DFT results

We ran ωB97M-V//ωB97X-D3(BJ) on Br⁻ formation from gas-phase GaBr2I⁻ by neutral loss of GaBrI (remark: not checked against measurements) and found that its dissociation energy (T = 0 K) is 2.21 eV.